formula	system	functional	remark	result
MgF$_2$(110) surface	ligand transfer F* + Al(CH3)3 → CH3* + AlF(CH3)2, which hands CH3 to a top Mg atom (originally bonded to 5 F; already with 1 CH3 in place of as many F), simulation cell with a 1.58 nm² cross-section parallel to the surface	r²SCAN+rVV10	not checked against measurements	adsorption energy before reaction (negative if bound) -1.48 eV
diamond(100)-2×1 with two F per surface dimer, one on each atom	etch step F(g) → F (on the site's own C), with the surface's C-C parted (the first reaction of F• near the C-C back bond of (*C)2(*CF)CF), simulation cell with a 1.01 nm² cross-section parallel to the surface	RPBE//r²SCAN+rVV10	not checked against measurements	adsorption energy before reaction (negative if bound) -0.02 eV; reaction energy (from the separated reactants to the product) 2.17 eV
GaAs(110) surface without adsorbates	reaction H2O → OH* + H* (dissociative adsorption), cell cross-section 1.35 nm² parallel to the surface	rev-vdW-DF2//r²SCAN+rVV10	not checked against measurements	adsorption energy before reaction (negative if bound) -0.80 eV; reaction energy (from the separated reactants to the product) 0.08 eV; reaction energy (from the separated reactants to the product, at the best site found) -0.35 eV
hydroxylated monoclinic-phase HfO$_2$($\bar{1}$11) at 2.3 terminal plus 2.3 bridging OH per nm²	reaction OH* + N2H4 → NHNH2* + H2O (surface group's replacement), calculated in a cell of 1.31 square nanometers	rev-vdW-DF2//r²SCAN+rVV10	not checked against measurements	adsorption energy before reaction (negative if bound) -1.63 eV; reaction energy (from the separated reactants to the separated products) -0.20 eV; reaction energy (from the separated reactants to the adsorbed products, before desorption) -0.86 eV; desorption energy of the gaseous product 0.66 eV
H-covered GaN(000-1)	reaction Zn(C2H5)2(g) + H* → ZnC2H5* + C2H6(g) (exchange with a surface group; the molecule's C atom bonds to the surface group's H atom, and the rest of the molecule stays on the surface) at a surface N atom, H on three top atoms in four, 1.05 nm² cell	rev-vdW-DF2//r²SCAN+rVV10	not checked against measurements	adsorption energy before reaction (negative if bound) -0.96 eV; reaction energy (from the separated reactants to the separated products) -0.73 eV; reaction energy (from the separated reactants to the adsorbed products, before desorption) -0.97 eV; desorption energy of the gaseous product 0.25 eV
hydrogen-terminated silicon (110) with one Si-H bond per top-layer atom	etch step (*Si)SiF3 + HCl(g) → *SiH + SiClF3(g) (HCl breaking the last Si-Si back bond; once the site has reacted with 2 HF), computational cell spanning 1.25 nm² in the surface plane	rev-vdW-DF2//r²SCAN+rVV10	not checked against measurements	adsorption energy before reaction (negative if bound) -0.17 eV
α-cristobalite SiO$_2$(101) surface with OSiMe3 and OH densities of 2.4 and 2.4 nm⁻²	reaction O-H* + AlMe3 → O-AlMe2* + CH4 (first ligand exchange), calculated in a cell of 1.63 square nanometers	rev-vdW-DF2//r²SCAN+rVV10	not checked against measurements	adsorption energy before reaction (negative if bound) -0.82 eV; reaction energy (from the separated reactants to the separated products) -2.07 eV; reaction energy (from the separated reactants to the adsorbed products, before desorption) -1.86 eV
otherwise H-terminated Ge(110)	reaction BCl3(g) → BCl2* + Cl* (dissociative adsorption) at two bonded surface atoms (bare Ge and bare Ge), cell cross-section 1.36 nm² parallel to the surface	HSE06-D3(BJ)//r²SCAN+rVV10 with a ωB97M-V cluster correction	not checked against measurements	adsorption energy before reaction (negative if bound) -0.46 eV; reaction energy (from the separated reactants to the product) -1.62 eV
hydroxyl-terminated hexagonal La$_2$O$_3$(0001) with a surface OH density of 10.0 nm⁻²	reaction O-TiCl3* + H2O → O-TiCl2(OH)* + HCl (co-reactant's ligand exchange; following O-H* + TiCl4 → O-TiCl3* + HCl; the grafted Ti is bonded to one O and two OH of the surface), cell cross-section 1.20 nm² parallel to the surface	rev-vdW-DF2//r²SCAN+rVV10	not checked against measurements	adsorption energy before reaction (negative if bound) -0.90 eV; reaction energy (from the separated reactants to the separated products) 0.49 eV; reaction energy (from the separated reactants to the adsorbed products, before desorption) -0.06 eV; desorption energy of the gaseous product 0.55 eV
a-Si$_3$N$_4$ (4.3 F nm⁻², 4.3 NH nm⁻²)	etch step (*N)3SiF + CH3F(g) → (*N)2SiF2 + *N(CH3) (CH3F breaking the Si-N back bond), at the Si atom initially bonded to one F (1.58 Å) and three N (1.73, 1.77, 1.80 Å), 1.80 Å bond cleaved, 1.16 nm² surface cell	HSE06-D3(BJ)//r²SCAN+rVV10	not checked against measurements; one patch of a glass that a learned potential made; one site of one small amorphous model; the surface is metastable, as it has a lower form	adsorption energy before reaction (negative if bound) -0.39 eV
hydroxylated α-Al2O3(0001), with 5.1 terminal OH and 5.1 bridging OH per nm²	reaction O-H* + ZnEt2 → O-ZnEt* + C2H6 (first ligand exchange), 1.37 nm² cell	r²SCAN+rVV10	not checked against measurements	adsorption energy before reaction (negative if bound) -0.77 eV; reaction energy (from the separated reactants to the separated products) -1.87 eV; reaction energy (from the separated reactants to the separated products, at the best site found) -2.08 eV; reaction energy (from the separated reactants to the adsorbed products, before desorption) -2.20 eV; desorption energy of the gaseous product 0.32 eV
Cu(111) clean surface	reaction Si2H6 → SiH3* + SiH3* (dissociative adsorption), cell cross-section 0.88 nm² parallel to the surface	RPBE//r²SCAN+rVV10	not checked against measurements	adsorption energy before reaction (negative if bound) 0.30 eV; reaction energy (from the separated reactants to the product) 0.51 eV; reaction energy (from the separated reactants to the product, at the best site found) -0.10 eV
clean InAs(111)B-(2×2) surface	reaction HCl(g) → Cl* + H* (dissociative adsorption) at two atoms of one trimer (bare As and bare As), cell cross-section 1.92 nm² parallel to the surface	HSE06-D3(BJ)//r²SCAN+rVV10	not checked against measurements	adsorption energy before reaction (negative if bound) -0.36 eV; reaction energy (from the separated reactants to the product) 0.94 eV; reaction energy (from the separated reactants to the product, at the best site found) 0.96 eV
amorphous InGaZnO4 with 6.9 OH per nm²	reaction O-ZnCl* + H2O → O-Zn(OH)* + HCl (co-reactant's ligand exchange; following O-H* + ZnCl2 → O-ZnCl* + HCl; the grafted Zn is bonded to one O and one OH of the surface), 1.16 nm² cell	HSE06-D3(BJ)//r²SCAN+rVV10	not checked against measurements; one patch of a glass that a learned potential made	adsorption energy before reaction (negative if bound) -1.03 eV; reaction energy (from the separated reactants to the separated products) 1.54 eV; reaction energy (from the separated reactants to the separated products, at the best site found) 0.93 eV
ZrF$_4$ (β polymorph), ($\bar{1}$11) surface	ligand transfer F* + GaCl3 → Cl* + GaFCl2, which hands Cl to a top Zr atom (originally bonded to 6 F), simulation cell with a 1.80 nm² cross-section parallel to the surface	r²SCAN+rVV10	not checked against measurements	adsorption energy before reaction (negative if bound) -1.18 eV; reaction energy (from the separated reactants to the separated products) 0.62 eV; reaction energy (from the separated reactants to the adsorbed products, before desorption) -0.67 eV; desorption energy of the gaseous product 1.29 eV
otherwise bare AlAs(110)	reaction H2(g) + Cl* → H* + HCl(g) (exchange with a surface group; the molecule's H atom bonds to the surface group's Cl atom, and the rest of the molecule stays on the surface) at a surface Al atom, H adsorbed on a neighbouring As atom, 1.36 nm² slab cell	r²SCAN+rVV10	not checked against measurements	adsorption energy before reaction (negative if bound) -0.15 eV; reaction energy (from the separated reactants to the separated products) 1.60 eV
bare (111)-oriented bixbyite In$_2$O$_3$ surface	etch step *InCl + HCl(g) → *InCl-Cl + H (on 1 O) (HCl splitting its H-Cl bond; once the site has reacted with 1 HCl), computational cell spanning 1.78 nm² in the surface plane	r²SCAN+rVV10	not checked against measurements	adsorption energy before reaction (negative if bound) -0.39 eV